Simulation summary

formula; case; method; remark; Hf 4f7/2 core-electron binding energy (CEBE) from the adsorbate-free substrate's vacuum level on a scale anchored to one measured line [eV]
α-cristobalite SiO2 (101) with silanol number αOH = 4.9 nm⁻² (single silanols); "Hf atom (in C13H17HfO; bonded to O and 10 C, and to O of the surface) of the adsorbed product of the step O-H* + Hf(MeCp)2Me(OMe) → O-Hf(MeCp)2(OMe)* + CH4, θ = 0.61 nm⁻²"; HSE06 ΔSCF on r2SCAN+rVV10 geometries; "its lab check passed, but had no case like this; its calibration, in a metal, may not carry over; the product may have lower forms; less sure for a transition metal in a compound"; 21.78
am-HfO2 with a surface OH concentration of 6.7 per nm²; "surface Hf atom (bonded to 6 O, and to N of the adsorbate; 3.3 Å below the adsorbate-free surface's top heavy atom) beside intact adsorbed NF3, θ = 0.84 nm⁻²"; HSE06 ΔSCF on r2SCAN+rVV10 geometries; "its lab check passed, but had no case like this; one small patch, and a learned potential made the glass; its calibration, in a metal, may not carry over; less sure for a transition metal in a compound"; 20.79
(10-10) face of beta-Si3N4 bearing 4.5 NH2 and 4.5 NH species per square nanometre; "Hf atom (in C6H18HfN3; bonded to 3 N, and to 2 N of the surface) of the adsorbed product of the step N-H* + Hf(NMe2)4 → N-Hf(NMe2)3* + HNMe2, θ = 0.76 nm⁻²"; HSE06 ΔSCF on r2SCAN+rVV10 geometries; "its lab check passed, but had no case like this; its calibration, in a metal, may not carry over; the product may have lower forms; less sure for a transition metal in a compound"; 19.24